Simulation summary

Within GGA-PBE, orthorhombic Al2B3N4P (Imm2) (shear strain of +3.38% between the [001] and [100] directions) is found to have a mean distance to the nearest neighbour of 1.742 Å, a shortest distance from B to its first shell of neighbours of 1.643 Å and a longest distance from B to its first shell of neighbours of 1.911 Å. cubic SRO was studied in r²SCAN, where its spin polarisation near the Fermi level equals -65.97 %. Within GGA-PBE, cubic platinum silicide (PtSi) (Pm-3m) (remark: doubtful: it includes the strain energy of another functional's geometry) is found to have an energy relative to the Pnma structure of 442.2 meV/atom. monoclinic zinc rhenium sulfide ZnReS4 (P2/m) (at a pressure of 9 GPa) was studied in SevenNet-l3i5 (machine-learned potential) (remark: doubtful: it relaxed to a cell whose proportions differ from the given one's by over 8%), where its volume equals 15.6 Å³ per atom. trigonal AsIn3NP (P3m1) was studied in PET-OMat-S (machine-learned potential), where its bulk modulus equals 63 GPa. triclinic CsSb2Se4 (P-1) ((001)-plane biaxial strain: +3%, cell clamped out of plane) was studied in GGA-PBEsol, where its mean distance to the nearest neighbour equals 2.727 Å, its shortest distance from Cs to its first shell of neighbours equals 3.645 Å and its longest distance from Cs to its first shell of neighbours equals 4.427 Å. tetragonal lead tin hafnium oxide PbSnHf2O6 (P4/mmm) (at a pressure of 9 GPa) was studied in GGA-PBEsol, where its theoretical smallest direct gap equals 1.966 eV. Within rVV10, trigonal GeMoO6Pb (P312) is found to have a volume of 13.9 Å³ per atom.